a free-standing (001) film of 6 cation layers cut from tetragonal (P42/nmc) ZrO2, indexed on a 3.6 × 3.6 × 5.2 Å cell, with 1 × (O replaced by NH) on each face per 26 Å² cell by r2SCAN+rVV10 (remark: not checked against measurements; sensitive to the arrangement of H; the k-mesh can miss a band edge) => electron affinity (from the bulk band edge, mean of both faces) 2.55 eV
isolated slab of 16 cation layers cleaved from bulk rutile TiO2 (P42/mnm) along the (001) plane, adsorbate-free by one-shot HSE06 on r2SCAN+rVV10 orbitals and geometries (remark: not checked against measurements; one-shot gaps come out too wide in this compound; the k-mesh can miss a band edge) => electron affinity (mean of both faces) 2.88 eV, theoretical band gap (counting any surface states) 3.92 eV
polar o-phase (Pca21) HfO2 (111) film with 5 layers of metal ions and vacuum on both sides, polar axis c, in-plane lattice relaxed, with areas as cut, with 1 × (OH⁻ added on the positive face and H⁺ added on the negative face) per 45 Å² cell by r2SCAN+rVV10 (remark: not checked against measurements; sensitive to the arrangement of H; the k-mesh can miss a band edge) => electron affinity (from the bulk band edge, polarization's positive face) 1.65 eV, electron affinity (from the bulk band edge, polarization's negative face) 1.61 eV
a free-standing (101) film of 2 cation layers cut from tetragonal (P42/nmc) Hf0.5Zr0.5O2, indexed on a 3.6 × 3.6 × 5.2 Å cell, Hf and Zr in alternate planes, with 4 H2O taken up on each face per 45 Å² cell by HSE06 on r2SCAN+rVV10 geometries (remark: not checked against measurements; sensitive to the arrangement of H; the k-mesh can miss a band edge) => electron affinity (from the bulk band edge, mean of both faces) 0.73 eV
substrate-free film of 4 cation planes cut parallel to (100) from a halite-type MgO crystal (Fm-3m), adsorbate-free by one-shot HSE06 on r2SCAN+rVV10 orbitals and geometries (remark: not checked against measurements; the k-mesh can miss a band edge) => electron affinity (from the bulk band edge, mean of both faces) -0.36 eV
freestanding corundum-type Ga2O3 (α phase, R-3c) nanosheet with (10-10) faces and a thickness of 6 cation layers, bare slab, Miller indices for a 5.0 × 5.0 × 13.4 Å cell by one-shot HSE06 on r2SCAN+rVV10 orbitals and geometries (remark: not checked against measurements; the k-mesh can miss a band edge) => electron affinity (from the bulk band edge, mean of both faces) 4.15 eV
unsupported (10-10) nanosheet of 7 cation layers taken from the wurtzite polymorph of AlN (P6_3mc), adsorbate-free by r2SCAN+rVV10 (remark: not checked against measurements; the k-mesh can miss a band edge) => electron affinity (from the bulk band edge, mean of both faces) 1.33 eV
a free-standing (11-20) film of 5 cation layers cut from hexagonal (P-3m1) La2O3, indexed on a 3.9 × 3.9 × 6.1 Å cell, bare by HSE06 on r2SCAN+rVV10 geometries (remark: not checked against measurements; the k-mesh can miss a band edge) => electron affinity (from the bulk band edge, mean of both faces) -0.39 eV